DFT results

r²SCANh gives Sn<sub>2</sub>MgO<sub>3</sub> [C2/m] an onset of strong absorption (10 per μm) of 3.099 eV, a reflectance at 589 nm of 16.87 %, a refractive index at 589 nm of 2.394, an extinction coefficient at 589 nm of 0.000, a refractive index at 193 nm of 1.625 and an extinction coefficient at 193 nm of 1.307.

N12 predicts that AgNaF<sub>2</sub> [P6<sub>3</sub>/mmc] has an onset of strong absorption (10 per μm) of 4.400 eV, a reflectance at 589 nm of 6.455 %, a refractive index at 589 nm of 1.681, an extinction coefficient at 589 nm of 0.001, a refractive index at 193 nm of 1.613 and an extinction coefficient at 193 nm of 0.546.